First-principles data

Crystal & Space group & System & Functional & Remark & Result \\
\hline
4H-SiC & No. 186 & carbon–silicon divacancy, on the quasi-cubic site of C and the quasi-cubic site of Si, net spin 1 μB at charge -1 and 0 μB at charge -2, in a metastable form at charge -2 & HSE06 + one-dimensional multiphonon theory & such values missed their lab check badly, and real capture can be far faster & direct multiphonon-emission cross section for conduction-band electron capture at 300 K, q = -1 1.2e-18 cm²; direct multiphonon-emission cross section for conduction-band electron capture at 150 K, q = -1 2.8e-19 cm²; direct multiphonon-emission cross section for conduction-band electron capture at 450 K, q = -1 2.7e-18 cm²; direct multiphonon rate coefficient for electron capture at T = 300 K into the defect with initial charge q = -1 2.3e-11 cm³/s; E$_σ$ for electron capture near 300 K, initial charge state q = -1 0.05 eV \\
monoclinic HfO2 & P21/c & interstitial F next to interstitial H, net spin 0 μB at charge 0 and 1 μB at charge -1 & HISS + one-dimensional multiphonon theory with HSE06 coupling & one charge is never the lowest (negative U); from an extrapolated curve; such values missed their lab check badly, and real capture can be far faster & direct multiphonon-emission cross section for conduction-band electron capture at 300 K, q = 0 3.7e-16 cm² \\